Calculated properties

Calculations on an a-SiO2/largely crystalline HfO2 stack with a dipole layer of 50% La/50% Li oxide with DFT-r2SCAN (remark: a learned potential made the glass) yield a threshold shift of -0.989 V, an added thickness of 1.917 Å and an energy per cation from its crystalline oxide of -0.657 eV.
With DFT-r2SCAN, we obtain for an a-SiO2/largely crystalline HfO2 stack with a dipole layer of 75% Y/25% Gd oxide (remark: a learned potential made the glass) a threshold shift of -0.417 V, an added thickness of 2.607 Å and an energy per cation from its crystalline oxide of -0.079 eV.
With DFT-r2SCAN, we obtain for an a-SiO2/largely crystalline HfO2 stack with a dipole layer of 50% Ga/50% Yb oxide (remark: a learned potential made the glass) a threshold shift of 0.029 V, an added thickness of 2.250 Å and an energy per cation from its crystalline oxide of 0.203 eV.
Calculations on amorphous SiO2/largely crystalline HfO2 with an oxide layer of 50% B and 50% La with DFT-r2SCAN (remark: a learned potential made the glass) yield a threshold shift of -0.439 V, an added thickness of 2.539 Å and an energy per cation from its crystalline oxide of -0.340 eV.
With DFT-r2SCAN, we obtain for amorphous SiO2/largely crystalline HfO2 with an oxide layer of Pm (remark: a learned potential made the glass) a threshold shift of -0.532 V, an added thickness of 2.658 Å and an energy per cation from its crystalline oxide of -0.294 eV.
Calculations on amorphous SiO2/largely crystalline HfO2 with an oxide layer of 75% Ba and 25% Ge with DFT-r2SCAN (remark: a learned potential made the glass) yield a threshold shift of -1.152 V, an added thickness of 3.012 Å and an energy per cation from its crystalline oxide of -1.242 eV.
With DFT-r2SCAN, we obtain for amorphous SiO2/largely crystalline HfO2 with an oxide layer of 75% Ti and 25% Sn (remark: a learned potential made the glass) a threshold shift of -0.150 V, an added thickness of 2.549 Å and an energy per cation from its crystalline oxide of 0.380 eV.
Calculations on a-SiO2/largely crystalline HfO2 with a mixed LaO_x–WO_x layer (50% La, 50% W, dose 10.9×10¹⁴ cations/cm²) with DFT-r2SCAN (remark: a learned potential made the glass; this method failed its lab check) yield a threshold shift of -0.725 V, an added thickness of 5.447 Å and an energy per cation from its crystalline oxide of -0.345 eV.
Calculations on amorphous SiO2/largely crystalline HfO2 with an oxide layer of 75% Ti and 25% Pm with DFT-r2SCAN (remark: a learned potential made the glass) yield a threshold shift of -0.133 V, an added thickness of 2.493 Å and an energy per cation from its crystalline oxide of -0.045 eV.
Calculations on an a-SiO2/largely crystalline HfO2 stack with a dipole layer of 50% Tb/50% Zr oxide with DFT-r2SCAN (remark: a learned potential made the glass) yield a threshold shift of -0.348 V, an added thickness of 2.599 Å and an energy per cation from its crystalline oxide of 0.112 eV.
With DFT-r2SCAN, we obtain for an a-SiO2/largely crystalline HfO2 stack with a dipole layer of 50% B/50% Sr oxide (remark: a learned potential made the glass) a threshold shift of -0.779 V, an added thickness of 2.302 Å and an energy per cation from its crystalline oxide of -0.693 eV.
Calculations on an a-SiO2/largely crystalline HfO2 stack with a dipole layer of 75% Li/25% Th oxide with DFT-r2SCAN (remark: a learned potential made the glass) yield a threshold shift of -0.895 V, an added thickness of 1.465 Å and an energy per cation from its crystalline oxide of -0.398 eV.